Calculated properties

B at the Σ5 (310)[001] symmetric tilt grain boundary in fcc Cu, substituting on the most compressed Cu site, one solute atom per 0.81 nm²; DFT-r2SCAN (remark: this method missed its lab check); ΔE_seg from a bulk Cu interstitial site (negative = attractive) -0.85 eV
N at the coincidence interface of Cu(111) with bcc Ta(110), lowest-energy interstice, 1 solute/0.78 nm², 14:10 surface cells, 10.2° twist, 3.1% and -2.7% strain in Ta; DFT-r2SCAN (remark: not checked against measurements; an idealized interface, with no sites tried inside the Ta); ΔE_seg from a bulk Cu interstitial site (negative = attractive) -4.50 eV
interfacial O in the Cu(111)/N-TiN(111) coincidence interface (N-terminated TiN), Cu replaced by a solute atom 2.8 Å from the interface, coverage one solute per 0.66 nm², 4 and 3 surface cells matched, relative rotation 30°, TiN strained -2.4% and -2.4%; DFT-r2SCAN (remark: not checked against measurements; an idealized interface, with no sites tried inside the TiN); ΔE_seg from a bulk Cu interstitial site (negative = attractive) 0.30 eV
C at the coincidence interface of Cu(111) with Si-terminated 3C-SiC(111), one solute atom per 0.72 nm², matched at 13:9 surface cells, rotated by 13.9°, SiC strained by -1.4% and -1.4%; DFT-PBEsol (remark: not checked against measurements; an idealized interface, with no sites tried inside the SiC); lowest segregation energy, referenced to an interstitial site in bulk Cu (negative values favour segregation) -0.27 eV